Calculated properties

LAK on r2SCAN geometries run on InGaZnO4 (amorphous), In atom (with a share of the trapped electrons; neighbours O at 2.08, 2.10 and 2.11 Å; nearest metal In at 2.95 Å; 6.15 Å from the defect) at an O vacancy holding one H (charge -1; as H on metal; the missing O was bonded to 3 In; nearest metals In at 1.9 Å, In at 2.0 Å, In at 2.2 Å, Zn at 3.0 Å and In at 3.1 Å) (remark: such values missed their lab check, which had only other elements; a learned potential made the glass; it may ionize in a larger cell; metals trap two of the electrons, and in HSE06 such forms are almost never as stable as charge +1) finished: quadrupole coupling C_Q of ¹¹⁵In = 136 MHz, field-gradient asymmetry η = 0.16